Calculated properties

formula; system; method; result
interstitial O atom beneath the tetragonal MoSi₂(112) surface with Si termination; the most weakly bound atom of an adsorbed layer of 4.8 O atoms/nm² (4 per cell), with the others left on the surface, most stable site up to 2.15 Å deep; rev-vdW-DF2; "greatest distance moved by a host atom under the combined influence of the cell's O atoms 1.20 Å; O-induced host strain energy (supercell total for all O atoms) 2.68 eV"
activated complex for hydrogen diffusion into the (111) face of Al₃Sc terminated by aluminum and scandium; 1.1 H atoms/nm², between its most stable site on the surface and that up to 2.15 Å deep; rev-vdW-DF2; "maximal displacement magnitude among host atoms 0.27 Å; deformation energy E_def of the host lattice 0.14 eV"
subsurface O_i in Pd(111); 1.7 O atoms/nm², most stable site up to 2.15 Å deep; rev-vdW-DF2; "maximal displacement magnitude among host atoms 0.71 Å; deformation energy E_def of the host lattice 1.00 eV"
the transition state for diffusion of O into the Rh(110) surface; 1.6 O atoms/nm², between its most stable site up to 2.15 Å deep and that 2.15 to 4.3 Å deep; rev-vdW-DF2; "maximal displacement magnitude among host atoms 0.90 Å; deformation energy E_def of the host lattice 2.52 eV"